Calculated properties

At the r2SCAN meta-GGA level, Na8Mg2In4SnGeTeSe4S11 (P1) shows a formation energy per atom of -1.06 eV/atom.